HgRb2O2 (I4/mmm) was studied in r²SCAN+rVV10, where its computed largest energy gap near the Fermi level equals 2.467 eV and its computed ε(lowest unoccupied) − ε(highest occupied) equals 2.467 eV. Within PBEsol, the (111) facet of δ-elemental chromium (slab thickness = 4.2 Å) (remark: doubtful) is found to have a magnetic moment of 0.95 μ_B/atom. Within LDA, a neutral Te vacancy (5-fold site) in Sc2Te3 (P-1) (30-atom cell, Te-rich) (remark: doubtful: it includes the strain energy of another functional's geometry) is found to have an energy of formation of 3.67 eV. Within HSE06+D3, In2Al4Te5Se (Cm) is found to have a volume per atom of 32.3 Å³/atom. Within r²SCAN+D3(BJ), a freestanding sheet of In2SeS (Imm2) (number of layers: 1) is found to have an E_form of -0.66 eV/atom. The (010) surface of Ca2MgWO6 (P21/c) (11.1 Å film) was studied in r²SCAN, where its ionisation energy equals 5.82 eV. The (100) facet of SnPt2MgSr (I-4m2) (slab thickness = 6.5 Å) was studied in PBEsol, where its density of states within about 0.2 eV of the Fermi energy equals 0.515 states/eV per atom. Within PBEsol, a neutral Sn vacancy in Cs2SnHgBr6 (Fm-3m) (40-atom cell) (remark: doubtful) is found to have a total magnetic moment per cell of 0.000 μB. A freestanding sheet of SbSe2 (C2/m) (N = 2 layers) was studied in r²SCAN+D4, where its electron affinity equals 3.92 eV. TiTa2 (P6_3/mmc) was studied in PET-OMat-S (machine-learned potential) (remark: doubtful: the cell and its end members may not have kept one structure), where its mixing energy relative to Ti and Ta in the P6/mmm structure equals 4.734 meV per atom. Within rVV10, a freestanding sheet of molybdenum(IV) telluride (P6_3mc) (N = 3 layers) is found to have an energy of cleavage of 0.45 J m-2. Within r²SCAN, Bi_Sn in lead metastannate (R-3) (1 in every 8 substituted) is found to have a unit-cell parameter a of 5.481 Å, a cell parameter along the c axis of 20.15 Å, an average distance from the dopant site to its 6 nearest neighbors of 2.225 Å and a per-atom volume change ΔV/V0 of 0.436 %.